{"compound": "AcAlTe2", "space_group": "P21/m", "method": "r2SCAN+SOC", "energy of formation [eV/atom]": -1.16}
{"compound": "Fr2Mn2BrCl5", "space_group": "Amm2", "method": "r2SCAN+rVV10", "remark": "not the ground state", "energy of formation [eV/atom]": -1.97}
{"compound": "CsPdBr₃ (cesium palladium bromide)", "space_group": "C2/m", "method": "DFT (r2SCAN)", "energy of formation [eV/atom]": -1.20}
{"compound": "Sr₂CaS₃ (strontium calcium sulfide)", "space_group": "P3̄m1", "method": "MACE-MPA-0 (machine-learned potential)", "energy of formation [eV/atom]": -2.15}